YScZrO5 in P-1 | DFT (r2SCAN) | ΔE vs. competing phases 35 meV atom⁻¹ | energy of cohesion 7.31 eV/atom
Sc4Se5 in P-1 | r2SCAN+rVV10 | ΔE vs. competing phases -3 meV atom⁻¹ | energy of cohesion 5.35 eV/atom | DOS at EF 0.36 per eV per atom